Calculated properties

InAl2N3 [Cmc21] | the study of doping limits (r2SCAN, against HSE06's band edges) | n-type doping limit below the conduction-band bottom: -0.60 eV | p-type doping limit above the valence-band top: 0.35 eV | lower doping limit: -0.60 eV
NaCuIn2S4 (sodium copper indium sulfide) [I-4] | the study of doping limits (r2SCAN, against HSE06's band edges) | n-type doping limit below the conduction-band bottom: 0.02 eV | p-type doping limit above the valence-band top: 0.49 eV
Au2O7Se2 [Pba2] | the study of doping limits (r2SCAN+rVV10, against HSE06's band edges) | n-type doping limit below the conduction-band bottom: -0.41 eV
chalcopyrite MgSnAs2 [I-42d] | the study of doping limits (r2SCAN, against HSE06's band edges) | n-type doping limit below the conduction-band bottom: -0.32 eV | p-type doping limit above the valence-band top: 0.36 eV | higher doping limit: 0.36 eV
cobalt triantimonide [Im-3] | the study of doping limits (r2SCAN, against HSE06's band edges) | n-type doping limit below the conduction-band bottom: -0.663 eV | p-type doping limit above the valence-band top: -0.68 eV
Tl4PbTe3 (thallium lead telluride) [I4/mcm] | the study of doping limits (r2SCAN+rVV10, against HSE06's band edges) | n-type doping limit below the conduction-band bottom: 0.11 eV | p-type doping limit above the valence-band top: -0.47 eV
epsilon-VO(PO4) [Cc] | the study of doping limits (r2SCAN, against HSE06's band edges) | n-type doping limit below the conduction-band bottom: -1.05 eV | p-type doping limit above the valence-band top: 1.84 eV
Cd3In2Se6 (cadmium indium selenide) [R3] | the study of doping limits (r2SCAN+rVV10, against HSE06's band edges) | n-type doping limit below the conduction-band bottom: -0.07 eV | p-type doping limit above the valence-band top: 0.87 eV